Calculated properties

thermal ALD of MoSi2 on Mo/Si-terminated tetragonal MoSi2(110) from MoF6, then Si3H8, doses: 10 Pa for 2 s then 100 Pa for 10 s, with 5 s purges | a mean-field microkinetic model on RPBE//rev-vdW-DF2 (worse than guessing on published processes) (remark: this model missed its lab check; some by-products' volatility is assumed; saturation is unsure, as dense layers rebuild the surface; self-limited growth; the amount may depend on the film's assumed reach) | net Mo loading per cycle at T = 200 °C: 2.5 atoms/nm² | net Si loading per cycle at T = 200 °C: 5.0 atoms/nm² | net Mo loading per cycle at T = 300 °C: 3.4 atoms/nm² | net Si loading per cycle at T = 300 °C: 6.9 atoms/nm² | net Mo loading per cycle at T = 400 °C: 6.1 atoms/nm² | net Si loading per cycle at T = 400 °C: 12 atoms/nm²
thermal ALD growth of Mo on the Mo(321) surface by alternating Mo(η6-C6H5Et)2 and H2O pulses, doses: 10 Pa for 2 s then 100 Pa for 10 s, with 5 s purges, PhEt: ethylbenzene | a mean-field microkinetic model on rev-vdW-DF2 (worse than guessing on published processes) (remark: this model missed its lab check; every site acts as a step edge in the model; the precursor already loosens a ligand as it lands; the model has no sink for the precursor's carbon, so any that stays limits growth; saturation is unsure, as dense layers rebuild the surface; no growth of Mo, with solid MoO2 favoured; that may be false, as this functional puts deposition too far uphill; the lack of growth may be false, as a ligand can't leave in the model) | net Mo loading per cycle at T = 100 °C: 0.00 atoms/nm²